First-principles data

[PBE] MgSn2O3 (space group No. 36): formation energy from the elements = -1.65 eV atom⁻¹
[LDA] aluminium nitride (space group No. 205): formation energy from the elements = -1.29 eV atom⁻¹ [measured: AlN (wurtzite, P63mc): formation enthalpy -318.4 kJ/mol, or -1.65 eV/atom (300 K)]
[rev-vdW-DF2] NbMoN2 (space group No. 187) (remark: doubtful: it includes the strain energy of another functional's geometry): formation energy from the elements = -0.82 eV atom⁻¹
[LDA] Mn6Cd2CN (space group No. 123) (remark: doubtful: it includes the strain energy of another functional's geometry): formation energy from the elements = 0.11 eV atom⁻¹